First-principles data

[hybrid DFT (HSE06)] HgIn4Sb4S (R3m) (remark: doubtful: it includes the strain energy of another functional's geometry): formation energy from the elements = -0.23 eV per atom
[DFT (r2SCAN)] Fe5Mo (#189) (remark: doubtful: it includes the strain energy of another functional's geometry): formation energy from the elements = 0.52 eV per atom
[TM] Sr2SiS4 (#40) (remark: doubtful: it includes the strain energy of another functional's geometry): formation energy from the elements = -1.70 eV per atom
[hybrid DFT (HSE06)] Ag2Au5Ni (#139) (remark: doubtful: it includes the strain energy of another functional's geometry): formation energy from the elements = 0.04 eV per atom
[DFT (PBEsol)] Co4TaSi5 (#123): formation energy from the elements = -0.46 eV per atom
[PET-MAD-S 1.6 (machine-learned potential)] LiGaTe2 (lithium gallium telluride) (#140): formation energy from the elements = -0.63 eV per atom
[WC] FeCSi (#12), spin-polarized, FM (remark: doubtful: it includes the strain energy of another functional's geometry): formation energy from the elements = 0.20 eV per atom
[DFT (PBEsol)] Pb2SrAs2 (#164): formation energy from the elements = -0.38 eV per atom